DFT results

LaMg9Zn2 [I4_1/amd] by r2SCAN → λ at the reflectance dip 450 nm, dip reflectivity R_dip 68 %
In3UI2Cl6 [C2/m] by r2SCAN+U shifted to the HSE06 gap → refractive index (589 nm, 42° from c) 2.03, b-axis refractive index at 589 nm 2.51, refractive index at 589 nm in a direction 35° from the a axis 3.13